First-principles data

According to PBE+D3(BJ), the (0 1 0) surface of orthorhombic magnesium germanium phosphide (MgGeP2) in Pna21, #33 (slab thickness = 8.2 Å) (remark: doubtful: it includes the strain energy of another functional's geometry) has a surface energy of 0.85 J/m².